First-principles data

1. AuCu3Sn4 in P2/m, +1.6% biaxial strain in the (001) plane, other dimensions held: GGA-PBE mean distance to the nearest neighbour 2.700 Å, shortest distance from Au to its first shell of neighbours 2.653 Å, longest distance from Au to its first shell of neighbours 2.890 Å
2. SnSi9 in R3m: GFN1-xTB (tight binding) lowest optical phonon at the zone centre (negative if imaginary) 42.18 cm⁻¹
3. VSeTe, sheet, +3% uniaxial strain in its plane, at right angles to a shortest lattice vector: GGA-PBEsol mean distance to the nearest neighbour 2.543 Å, height between the outermost atoms 3.300 Å, shortest distance from V to its first shell of neighbours 2.466 Å, longest distance from V to its first shell of neighbours 2.717 Å, transverse strain in the plane -0.920 %
4. Al4SbPAs2 in Pm: GGA-PBEsol shortest distance from As to its first shell of neighbours 2.451 Å, longest distance from As to its first shell of neighbours 2.508 Å
5. CdMnSe2 in R-3m, -1.2% biaxial strain in the (0001) plane: GGA-PBEsol calculated band gap 0.00 eV
6. YZn3CoO6 in R3m: r²SCAN magnetic moment 0.00 μB/atom
7. AuCuFe2P2 in P-4m2: MACE-MPA-0 (machine-learned potential) lowest optical phonon at the zone centre (negative if imaginary) -100.7 cm⁻¹
8. Sr2HfZrO6 in I4/m: GGA-PBEsol formation energy -3.44 eV/atom
9. Ga2AlN3 in I-4m2: GGA-PBEsol elastic constant C13 151.0 GPa, elastic constant C33 272.0 GPa, elastic constant C44 158.4 GPa, Poisson's ratio (Hill average) 0.261, Vickers hardness (empirical estimate) 16.52 GPa, longitudinal speed of sound in a polycrystal 8.060 km/s
10. Pt2TlS3 in P-3m1: HSE06@PBE calculated smallest direct gap 1.695 eV
11. W3MoTe8 in Pm: rSCAN density of states within about 0.4 eV of the Fermi level 0.270 states/eV per atom
12. Pt3Se4S2 in R3, +1% biaxial strain parallel to (0001): rev-vdW-DF2 (remark: doubtful) density of states within about 0.2 eV of the Fermi level 0.168 states/eV per atom
13. Sn4Ge9Si3 in P3m1, +1.5% uniaxial strain parallel to [0001]: GFN1-xTB (tight binding) volume 25.9 Å³/atom
14. GeSi2O6 in C222, -0.5% biaxial strain parallel to (001): HSE06@PBE calculated band gap 6.72 eV
15. LaNbO4 in P2/c: GGA-PBE (remark: doubtful: it includes the strain energy of another functional's geometry) formation energy -3.08 eV/atom
16. PdAs2 in Pa-3: GGA-PBE lowest optical phonon at the zone centre (negative if imaginary) 86.72 cm⁻¹